First-principles data

At the WC level, Hg substituting for Ag in YAgS2 (P2/m) (1 in 8) (remark: doubtful: it includes the strain energy of another functional's geometry) shows a ΔE_sub of 0.79 eV.

At the r2SCAN+SOC level, the neutral Au self-interstitial in trigonal Sr₂Au₃Ga₆ (P31m) (33 atoms per supercell, pure elements as reference) (remark: doubtful: it includes the strain energy of another functional's geometry) shows a formation energy of 0.56 eV.

According to rVV10, an atomically thin sheet of monoclinic In₂Te₅ (C2/m) (3 ML) has a cleavage energy of 0.42 J/m2.

At the HSEsol level, Zr4AgAu3Zn8 (Imm2) shows a density of electronic states g(E) within roughly 0.4 eV on either side of the Fermi level of 0.379 states/eV per atom.

According to r2SCAN+D3(BJ), a neutral Se-on-Pt antisite (next to 6 Se) in trigonal SnPt₂SSe₅ (P3m1) (36 atoms per supercell, pure elements as reference) has a formation energy of 2.00 eV.

At the HSE06 level, double perovskite Ca₂ScOsO₆(010) (5.6 Å thick) (remark: not the ground state) shows an ionization potential (IP) of 5.49 eV.

According to r2SCAN, hexagonal CsRbLa₂O₄(11-20) (P-6m2) (9.3 Å thick) has an electron affinity of 0.60 eV.

According to HSEsol, tetragonal ScHfTaO₆(100) (P4₂nm) (9.6 Å thick) has an ionization potential (IP) of 8.89 eV.

According to HSE06, a neutral Si vacancy in hexagonal Co₆BSi₂ (P-62m) (27 atoms per supercell, pure elements as reference) (remark: doubtful: it includes the strain energy of another functional's geometry) has a formation energy of 0.25 eV.

At the TM level, Pt substituting for Fe (next to 8 Fe) in Fe3Ge (Fm-3m) (8.33% Pt) shows a density of electronic states g(E) within roughly 0.4 eV on either side of the Fermi level of 0.920 states/eV per atom, a DOS spin polarization near E_F of -28.51 %, a total spin moment m_s of the cell of 21.73 μB and a maximum atom-resolved spin moment of 2.472 μB.

According to rVV10, an atomically thin sheet of triclinic ordered ReS₀.₅Te₁.₅ (P-1) (2 ML) has an ionization potential (IP) of 4.92 eV.

According to r2SCAN, the (10-10) surface of FeAl6Ge2 (P-62m) (11.7 Å film) has an electron work function of 3.90 eV.

At the r2SCAN level, orthorhombic Sr₃Pd₂Cd₂ (Immm) shows a V/N of 29.1 Å^3/atom.

At the r2SCAN level, hexagonal Y₂PdAs₂ (P6₃mc) shows a density of electronic states g(E) within roughly 0.2 eV on either side of the Fermi level of 0.154 states/eV per atom.

At the BEEF-vdW level, substitutional Zn on the Cd site in tetragonal Y₂CdGe₂ (P4/mbm) (site fraction 1/6) (remark: doubtful: it includes the strain energy of another functional's geometry) shows a ΔE_sub of 0.07 eV.

According to HSE06, the (101) surface of ScNi2Cu4 (I4/mmm) (7.4 Å film) has a density of electronic states g(E) within roughly 0.2 eV on either side of the Fermi level of 0.389 states/eV per atom.

At the AM05 level, substitutional Pb on the Al site (site 1 of 2) in trigonal In₄Al₂P₃As₃ (P3m1) (site fraction 1/8) (remark: doubtful: it includes the strain energy of another functional's geometry) shows a ΔE_sub of 1.51 eV.

At the rev-vdW-DF2 level, a neutral Au-on-Y antisite in Mg3Y3Au2Ga (P-62m) (27-atom cell) shows a density of electronic states g(E) within roughly 0.4 eV on either side of the Fermi level of 0.606 states/eV per atom.

At the HSE06 level, Br substituting for O (4-fold site) in Zn3V2O8 (Cmce) (1 in 16) (remark: doubtful: it includes the strain energy of another functional's geometry) shows a ΔE_sub of 2.97 eV.

According to PBEsol, a neutral In vacancy in tetragonal Mg₇Au₂In (I4/mmm) (supercell of 50 atoms) has a density of electronic states g(E) within roughly 0.4 eV on either side of the Fermi level of 0.386 states/eV per atom.

At the LDA level, alpha-CuP₂O₄H₄ shows a maximum atom-resolved spin moment of 0.000 μB.

At the HSE06 level, the (010) surface of TiNb2Mo3 (Amm2) (4.6 Å film) (remark: doubtful: it includes the strain energy of another functional's geometry) shows a surface energy γ of 2.63 J/m2.

At the LDA (VWN) level, LaCmCl6 (P-6) shows a maximum atom-resolved spin moment of 6.770 μB.

According to LDA, NaNbRhIn (F-43m) (remark: doubtful) has a directional harmonic mean hole mass ⟨1/m_h*⟩⁻¹ of 0.344 m_0.

According to PBEsol, substitutional Ir on the Ge site in tetragonal Hf₃Ge₂ (P4/mbm) (site fraction 1/12) has a ΔE_sub of 0.68 eV.

At the PET-OMat-S (machine-learned potential) level, NiAgBi2 (P-3m1) shows an arithmetic mean of the Voigt and Reuss shear moduli of 23.96 GPa, a Hill-averaged Young's modulus of 63.91 GPa, a stiffness matrix element C11 of 96.48 GPa, a stiffness matrix element C12 of 51.98 GPa, a stiffness matrix element C13 of 46.54 GPa and a stiffness matrix element C33 of 94.38 GPa.

According to optB88-vdW, tetragonal AgAuSn₂Sb₂ (P-4m2) has a calculated band gap of 0.00 eV.

According to PBEsol, trigonal Ti₆NO₂ (P-31m) has a density of electronic states g(E) within roughly 0.2 eV on either side of the Fermi level of 0.671 states/eV per atom, an arithmetic mean of the Voigt and Reuss shear moduli of 104.9 GPa, a Hill-averaged Young's modulus of 269.3 GPa, a stiffness matrix element C11 of 350.8 GPa, a stiffness matrix element C12 of 141.6 GPa and a stiffness matrix element C13 of 129.0 GPa.

At the r2SCAN+D3(BJ) level, substitutional Cl on the Se site in a sheet of Pd₂Te₂SeS (site fraction 1/4) shows a density of electronic states g(E) within roughly 0.4 eV on either side of the Fermi level of 0.417 states/eV per atom.

According to PBEsol, orthorhombic CaAuZnGa₂ (Imm2) has a density of electronic states g(E) within roughly 0.4 eV on either side of the Fermi level of 0.377 states/eV per atom.

At the r2SCAN+D3(BJ) level, substitutional In on the Sn site (site 1 of 2) in trigonal Zr₂TiSn₂Se₁₀ (P3m1) (site fraction 1/6) shows a cell parameter a of 3.759 Å, a cell length c of 30.60 Å, an average distance from the impurity site to the 6 nearest atoms of 2.729 Å and a volume change per atom of -0.746 %.

According to PBEsol, neutral B in an interstitial position in tetragonal TiMo₂Al₂ (P4/mbm) (30 atoms per supercell, pure elements as reference) has a formation energy of 0.01 eV.